At the HSE06 level, C on Si's site with added H near the interface of nitrided SiO2 on the polar faces of 4H-SiC (4H-SiC (0001) Si-face/SiO<sub>2</sub> after nitridation, interface 1, 3.2 Å into the 4H-SiC) (remark: one site in one model; not checked against measurements) shows a binding energy (positive if bound) relative to interstitial H 4.9 Å into the 4H-SiC (Fermi level at the CBM of 4H-SiC) of 2.28 eV.